Calculated properties

GaV$_{2}$Te$_{4}$ (space group C2/m) / r2SCAN+rVV10 / ħω_p 1.84 eV / v$_{F}$,rms 3.12 ×10⁵ m/s / product of resistivity and mean free path 49.6 ×10⁻¹⁶ Ω m² / minimum plasma energy ħω_p 1.10 eV / ħω_p (max) 2.47 eV / ρλ product along the best axis 30.3 ×10⁻¹⁶ Ω m²
TiTaAlC (space group P$\bar{6}$m2) / DFT-r2SCAN / bulk modulus 178 GPa
MgTiNiPt (space group F$\bar{4}$3m) / DFT-r2SCAN / bulk modulus 156 GPa
Ir$_{2}$FeGa (space group Fm$\bar{3}$m) / DFT-r2SCAN / electronic density of states at the Fermi level N(E$_{F}$) 0.52 per eV per atom